Calculations on a 2D form of AsBiSe<sub>2</sub>Te (two layers, parallel, Te over Se) with HSEsol yield a calculated band gap of 0.7 eV.
Calculations on GeN<sub>2</sub>OSi [Cm] (1 + 1 superlattice) with RPBE yield an electron effective mass of 0.46 m_e.
With r²SCAN, we obtain for cubic AlLaO<sub>3</sub> [Pm-3m] an electron effective mass of 0.53 m_e.
Calculations on PrTaTe [P4/nmm] with PET-OMat-S (machine-learned potential) yield an elastic constant C11 of 107.7 GPa, an elastic constant C12 of 121.3 GPa, an elastic constant C13 of 55.15 GPa, an elastic constant C33 of 145.5 GPa, an elastic constant C44 of 36.94 GPa and a highest zone-centre vibration of the computed cell of 168.7 cm⁻¹.
With PBE, we obtain for GaGeNi<sub>6</sub> [P4/mmm] (2 + 2 superlattice) a volume of 11 Å³/atom.
With PET-OMat-S (machine-learned potential), we obtain for In3NPAs [P3m1] a volume of 24 Å³/atom.
With HSE06@PBE, we obtain for a 2D form of MoTe<sub>2</sub> (two layers, turned 180°, Te over Te) (remark: doubtful: the step to a band edge, which was taken from another method's bands, may not hold here) a calculated band gap of 1.5 eV.
Calculations on HfZrCN [C2/m] (1 + 1 superlattice) with WC yield a density of states within about 0.4 eV of the Fermi level of 0.235 states/eV per atom.
With HSE06, we obtain for a 2D form of S<sub>2</sub>V a magnetic moment of 0.3 μB/atom.
With PBE0@PBE, we obtain for CdSO4 [Cmcm] a calculated band gap of 5.5 eV.
With SevenNet-l3i5 (machine-learned potential), we obtain for Hf<sub>2</sub>N [P4<sub>2</sub>/mnm] a volume of 16 Å³/atom.
Calculations on a 2D form of GeSb<sub>2</sub>Se<sub>4</sub> with PBE (remark: doubtful) yield an ionization potential of 5.6 eV.
With PBE+D3(BJ), we obtain for a sheet of Sb2Se3 (two layers, parallel, Se over Sb) a binding energy of the two layers of 0.350 J/m².
With PBE+D3(BJ), we obtain for a 2D form of CdCl<sub>2</sub> (two layers, parallel, Cl over a deeper Cl) an electron affinity of 4.2 eV.
With LDA, we obtain for ordered Sc<sub>0.25</sub>Al<sub>0.25</sub>In<sub>0.5</sub>N [P2/c] (2 + 2 superlattice) (remark: doubtful: it includes the strain energy of another functional's geometry) a formation energy of -0.9 eV/atom.
With PBE, we obtain for C<sub>3</sub>N<sub>3</sub>Nb<sub>5</sub>Ta [P31m] (1 + 1 superlattice) a density of states within about 0.4 eV of the Fermi level of 0.401 states/eV per atom.
With PBE, we obtain for GeNbSiTi [Pmm2] a formation energy of -0.4 eV/atom.
With LAK, we obtain for AlBrLiP [P6<sub>3</sub>mc] a density of states within about 0.4 eV of the Fermi level of 0.222 states/eV per atom.
Calculations on BCHfTi [Pmc2<sub>1</sub>] (1 + 1 superlattice) with PBE (remark: doubtful: it includes the strain energy of another functional's geometry) yield a formation energy of -0.6 eV/atom.
Calculations on ordered Cd<sub>0.75</sub>Hg<sub>0.25</sub>Se<sub>0.25</sub>S<sub>0.25</sub>Te<sub>0.5</sub> [P3m1] (1 + 1 superlattice) with LDA yield a volume of 30 Å³/atom.
With PET-OMat-S (machine-learned potential), we obtain for ordered Hf<sub>0.25</sub>Zr<sub>0.25</sub>Ti<sub>0.5</sub>Si [P-1] (2 + 2 superlattice) a shear modulus (Hill average) of 91.09 GPa, a Young's modulus (Hill average) of 226.0 GPa, a Poisson's ratio (Hill average) of 0.240, a longitudinal speed of sound in a polycrystal of 6.614 km/s, a transverse speed of sound in a polycrystal of 3.866 km/s and an elastic Debye temperature of 503.7 K.
Calculations on a sheet of NbS2 (two layers, parallel, S over S) with LDA yield a density of states within about 0.2 eV of the Fermi level of 0.809 states/eV per atom and a binding energy of the two layers of 0.157 J/m².
Calculations on AlAsScTa [Pm] with optB86b-vdW yield a density of states within about 0.4 eV of the Fermi level of 0.364 states/eV per atom.
With HSE06, we obtain for a 2D form of MoSSe (two layers, parallel, Se over Mo) (remark: doubtful) an ionization potential of 6.3 eV.